DFT results

Formula, Space group, Functional, Lowest optical-branch frequency at the BZ center (negative for an imaginary mode) [cm^-1]
PtPd2Hg, C2/m, GGA-PBE, 77.58